Formula & Space group & Theory & Cell volume per atom [Å³ per atom] \\
\hline
tetragonal BaCaO2 & P4/mmm & PET-OMAD-S (machine-learned potential) & 17.8 \\